Computed values

rhombohedral SrCO₃ in No. 160 (-1.5% (11-20) biaxial strain) was studied in HSE06+BSE, where its binding energy of the lowest direct exciton equals 2.170 eV and its refractive index at 589 nm with excitons equals 1.769. Measurements on unstrained SrCO3 (Pnma) find a refractive index of 1.61 (at 589 nm).
wurtzite-derived Mg₂PN₃ was studied in HSE06+BSE, where its binding energy of the lowest direct exciton equals 0.571 eV and its refractive index at 589 nm with excitons equals 2.091.
Within HSE06+BSE, monoclinic lithium indium oxide Li₅InO₄ in No. 10 is found to have a binding energy of the lowest direct exciton of 0.818 eV, an energy of the lowest bright exciton of 4.357 eV and a refractive index at 589 nm with excitons of 1.915.
Within G0W0+BSE, BaZrF6 in Cmme (+3% biaxial strain in the (001) plane, other dimensions held) is found to have a binding energy of the lowest direct exciton of 2.495 eV, an energy of the lowest bright exciton of 8.582 eV and a refractive index at 589 nm with excitons of 1.532.
Within HSE06+BSE, Rb3YBr6 in R-3 is found to have a binding energy of the lowest direct exciton of 1.777 eV, an energy of the lowest bright exciton of 4.141 eV and a refractive index at 589 nm with excitons of 1.854.
monoclinic Ba₂CN₂I₂ in No. 12 was studied in HSE06+BSE, where its binding energy of the lowest direct exciton equals 1.095 eV, its energy of the lowest bright exciton equals 4.057 eV and its refractive index at 589 nm with excitons equals 2.110.
rhombohedral MgCN₂ in No. 166 was studied in G0W0+BSE, where its binding energy of the lowest direct exciton equals 1.081 eV and its refractive index at 589 nm with excitons equals 1.843.
trigonal sodium lithium tin fluoride NaLiSnF₆ in No. 149 (using the NaLiTiF₆ cell parameters) was studied in G0W0+BSE, where its binding energy of the lowest direct exciton equals 2.537 eV, its energy of the lowest bright exciton equals 7.756 eV and its refractive index at 589 nm with excitons equals 1.440.